Computed values

harmonic transition-state theory on optB88-vdW//rev-vdW-DF2 gives the reaction CH2NH2* → CH2NH* + H* on Ru(10-15) (remark: the same calculation in rev-vdW-DF2 missed its lab check on barriers) a log10 of the forward rate constant in s⁻¹ at 200 °C of 3.5, a log10 of the forward rate constant in s⁻¹ at 300 °C of 5.2, a log10 of the forward rate constant in s⁻¹ at 400 °C of 6.4 and a log10 of the reverse rate constant in s⁻¹ at 300 °C, per site at unit coverages of 1.8.